Computed values

We ran HSE06 on a tetragonal zircon bismuth vanadate(100) slab (O-terminated, with BiVO2 beneath, from the bulk band edges) and found that its E_vac − E_VBM is 8.14 eV.

We ran HSE06 on a tetragonal ordered Mg0.2Cd0.8S(210) slab (space group I-4, no. 82) (MgCd4S5-terminated, with MgCd4S5 beneath, from the bulk band edges) and found that its E_vac − E_VBM is 6.73 eV.

We ran r²SCAN+rVV10 on a monoclinic Na2O2·8H2O(10-1) slab (space group C2/c, no. 15) (terminated by 2 H, with H beneath, from the bulk band edges) and found that its E_vac − E_VBM is 4.99 eV.

When the (100) surface of clinoenstatite (MgSiO3) (space group P21/c) (ending in half a plane of Mg over O, from the bulk band edges) is calculated with HSE06, the E_vac − E_VBM is 6.72 eV.

We ran HSE06 on a monoclinic GeNTe(023) slab (space group C2/m, no. 12) (N-terminated, with N, N, half a plane of Te and N beneath, from the bulk band edges) and found that its E_vac − E_VBM is 4.35 eV.

When a monoclinic AsTeSe(11-2) slab (space group C2/m, no. 12) (AsTeSe-terminated, with AsTeSe beneath, from the bulk band edges) is calculated with HSE06, the E_vac − E_VBM is 4.99 eV.

When the (110) surface of zinc-blende InP (space group F-43m) (ending in InP over InP, from the bulk band edges) is calculated with HSE06, the E_vac − E_VBM is 5.57 eV. In the lab, it shows an ionisation energy of 5.77 eV (single crystal, (110) face, 1x1 surface).

We ran r2SCAN on the (110) surface of AgSiTeO6 (space group C2/c) (ending in Si over 2 O (out of TeO2), O, O, Te (out of TeO2) and Ag2O4, from the bulk band edges) and found that its E_vac − E_VBM is 6.32 eV.

When a rhombohedral Sr3IrO6(11-20) slab (space group R-3, no. 148) (terminated by O (out of SrO2), with 2 Sr beneath, from the bulk band edges) is calculated with HSE06, the E_vac − E_VBM is 4.66 eV.

We ran r2SCAN on the (2-10) surface of Li2CuW2O8 (space group P-1) (ending in O (out of CuO4) over LiO2, W, CuO3 (out of CuO4) and W, from the bulk band edges) and found that its E_vac − E_VBM is 7.74 eV.

When the (101) surface of tetragonal YOF (space group P4/nmm) (ending in F over O, from the bulk band edges) is calculated with HSE06, the E_vac − E_VBM is 5.55 eV.

When a tetragonal LiCa2C3H(201) slab (space group P4/mbm, no. 127) (terminated by half a plane of H, with C beneath, from the bulk band edges) is calculated with r2SCAN, the E_vac − E_VBM is 3.41 eV.

We ran r2SCAN on the (010) surface of LaTaO4 (space group C2/c) (ending in 2 O over La, from the bulk band edges) and found that its E_vac − E_VBM is 7.16 eV.

We ran r²SCAN+U on a triclinic K2Ni(H2P2O7)2·2H2O(001) slab (space group P-1, no. 2) (O-terminated, with H, O and HO beneath, from the bulk band edges) and found that its E_vac − E_VBM is 7.54 eV.

When a monoclinic tin(IV) selenite(10-2) slab (space group P21/c, no. 14) (O-terminated, with O and O beneath, from the bulk band edges) is calculated with r2SCAN, the E_vac − E_VBM is 8.92 eV.

We ran HSE06 on a tetragonal MnSnGeO6(100) slab (space group P42nm, no. 102) (terminated by 2 O, with O beneath, from the bulk band edges) and found that its E_vac − E_VBM is 8.80 eV.